Computed values

crystal	space group	functional	shear modulus [GPa]	Young's modulus [GPa]
monoclinic CaVSiO$_5$	P2$_1$/c	r²SCAN+U	69	177
orthorhombic TiTaSi	Fmmm	r2SCAN	127.8	313
V$_2$SnC MAX phase	P6$_3$/mmc	r2SCAN	80	201
orthorhombic Sc$_2$Ni$_2$Sn	Cmmm	r2SCAN	29	79
H6 La2 Mn1	Fm3̄m	r2SCAN	23	63
orthorhombic SrPdIn$_3$	Pnma	r2SCAN	27	70
orthorhombic Ba(OCN)I	Pnma	r2SCAN	14	37
La2SnSe	I41/amd	r²SCAN+rVV10	33	84
tetragonal Ga$_2$GeTe	I$\bar{4}$2d	PBEsol	30	76
MgGa2GeN4	I-42m	r2SCAN	101	254
murdochite-type Mg$_6$MnO$_8$	-	r²SCAN+U	114	274
AgTaF6	R-3	r²SCAN+rVV10	6	16
ZrNbH4	P4/mmm	r2SCAN	39	107
Ca3N2	P-3m1	r2SCAN	28	73
orthorhombic TiPt$_3$Cu$_2$	Cmmm	r2SCAN	88	234
monoclinic Li$_5$SbO$_5$	C2/m	r2SCAN	72	175
tetragonal Ni$_4$Ir	I4/mmm	r2SCAN	113	292
half-Heusler ZrNiPb	-	r2SCAN	70	177
AgAsF6	Fm-3m	r2SCAN	6	16
S3 Sr1 Te1	Pna2₁	r2SCAN	13	33
stibnite Sb$_2$S$_3$	Pnma	r²SCAN+rVV10	17	42
monoclinic BaV$_4$O$_9$	P2/c	r²SCAN+U	53	132
Ga3VO7	R3m	r2SCAN	58	155
Ce2Ni5Ga5	Pmmm	r2SCAN	64	163
RbSrBr3	Cmcm	r2SCAN	8	20
full-Heusler Co$_2$MnAl	-	r2SCAN	118	295
trigonal ZnPtSeO$_6$	P$\bar{3}$1c	r²SCAN+rVV10	76.9	200
tetragonal SrCoSi$_3$	I4mm	r2SCAN	55.9	142
Mo$_2$GaC MAX phase	P6$_3$/mmc	LDA	106	274
L21 Pd$_2$TiAl	-	r2SCAN	32	91
cubic Fe$_{10}$GaB$_3$	Fm$\bar{3}$m	r2SCAN	74	197
triclinic In$_4$Ge$_3$O$_{12}$	P$\bar{1}$	r²SCAN+rVV10	64	171